Calculated properties

rVV10 run on ReSe₄Sn (C2/m) finished: volume = 24.5 Å³ per atom
GGA-PBE run on B₃NiW₃ (Cmcm) finished: volume = 10.4 Å³ per atom